First-principles data

Q: What does TASK give for an O vacancy with added H and OH near the interface of SiO2 on the polar faces of 4H-SiC (a-SiO2, 0.9 Å from interface 1 with the Si-terminated (0001) face of 4H-SiC) (remark: one site in one model; a lower structure may be missing; the same calculation in HSE06 missed its lab check)?
A: The (+2/+1) charge transition level above the VBM of 4H-SiC is 0.44 eV and the (+1/0) charge transition level above the VBM of 4H-SiC is 1.78 eV.